DFT results

| Formula | Space group | Theory | Modulus of the U atomic spin moment with SO coupling [μB] |
|---|---|---|---|
| orthorhombic WURbO6 | #74 | r2SCAN+U | 0.83 |